Computed values

* amorphous InGaZnO4, reaction Zn-O + HCl → Zn-Cl + H-O of one molecule with one Zn-O bond, at one 1.92 Å bond picked for a low transition state, with the attacked Zn bonded to 4 O, and the leaving O to 2 Ga and 1 Zn at angles of 122° and 123° to the bond, in the product: r2SCAN+rVV10 (remark: a learned potential made the glass; other bonds change too; the molecule falls apart with no barrier; the attacked bond doesn't fully break) net atomic charge on the attacked Zn (Bader) 1.29 e, Bader charge q(O) of the leaving atom -1.32 e, Bader charge of the chlorine from the molecule -0.67 e, Bader charge of the transferred hydrogen 0.64 e